First-principles data

Crystal; Space group; System; Method; Result
monoclinic HfO2; -; (S_O + Lu_Hf) complex, q = +1, 3-fold coordinated O site, host O–Hf bond lengths 2.04–2.14 Å; r2SCAN meta-GGA; "atoms-in-molecules (AIM) charge of one oxygen atom 1.8 Å from the defect's center -1.19 e; partial charge q from Bader analysis of one O atom 2.3 Å away from the defect center, the lower in signed value of 2 types there -1.38 e; q_Bader(O) for one atom 2.3 Å from the defect center (higher of 2 distinct values at this distance) -1.31 e; mean Bader charge per atom for 2 Hf atoms lying 2.6 Å from the defect center 2.58 e; atoms-in-molecules (AIM) charge of one oxygen atom 2.9 Å from the defect's center -1.36 e; mean Bader charge on the 2 O atoms in the lower-valued of 2 groups at 3.2 Å from the defect centre -1.35 e"
α-Al2O3; R-3c, no. 167; (Si_Al + Mg_Al) complex, in the q = 0 charge state; r2SCAN meta-GGA; "mean Bader charge per atom for 3 O atoms lying 1.5 Å from the defect center -1.65 e; mean Bader charge per atom for 6 O atoms lying 2.7 Å from the defect center -1.66 e; mean Bader charge per atom for 2 Al atoms lying 2.8 Å from the defect center 2.51 e; mean Bader charge per atom for 3 Al atoms lying 2.9 Å from the defect center 2.51 e; mean Bader charge per atom for 2 O atoms lying 4.6 Å from the defect center -1.67 e"